First-principles data

[r²SCAN+rVV10] amorphous SiO2 with 4.1 OH per nm², band of the Si-O stretch of OH bonded to Si (the 2nd highest in wavenumber of 3 such; 2 modes per cell) at the reacting site before the step O-H* + O-SiMe2(NMe2)* → (O)2SiMe2* + HNMe2 (earlier: SiMe2(NMe2)2 binds at O-H and loses NMe2 as HNMe2), 1.5 nm² cell (remark: such values missed their lab check in r2SCAN+rVV10; one small patch, and a learned potential made the glass): harmonic frequency ω of the band's lowest-frequency mode = 981 cm⁻¹, highest harmonic frequency in the band = 999 cm⁻¹
[r²SCAN+rVV10] clean Si(001)-2×1, band of the bend of SiH bonded to three Si (2 modes per cell) at the reacting site after the step SiH3Cl(g) → SiH2Cl* + H* (at neighbouring atoms of two dimers in one row (bare Si and bare Ge)), 2.4 nm² cell (remark: the product may have lower forms): harmonic frequency ω of the band's lowest-frequency mode = 621 cm⁻¹, highest harmonic frequency in the band = 629 cm⁻¹
[r²SCAN+rVV10] β-Si3N4(0001) (NH2: 6.0 nm⁻², NH: 6.0 nm⁻²), band of the symmetric N-H stretch of weakly hydrogen-bonded NH2 bonded to Hf and Si (2 modes per cell) at the reacting site after the step N-H* + N-HfCl3* → (N)2HfCl2* + HCl (earlier: HfCl4 binds at N-H and loses Cl as HCl), 1.5 nm² cell (remark: such values missed their lab check in r2SCAN+rVV10; the product may have lower forms): harmonic frequency ω of the band's lowest-frequency mode = 3397 cm⁻¹, highest harmonic frequency in the band = 3415 cm⁻¹
[r²SCAN+rVV10] bare Ir(111), band of the antisymmetric C-H stretch of CH3 bonded to Si (6 modes per cell) at the reacting site after the step SiHMe3 → SiMe3* + H*, 1.0 nm² cell (remark: such values missed their lab check in r2SCAN+rVV10; the product may have lower forms): harmonic frequency ω of the band's lowest-frequency mode = 3056 cm⁻¹, highest harmonic frequency in the band = 3072 cm⁻¹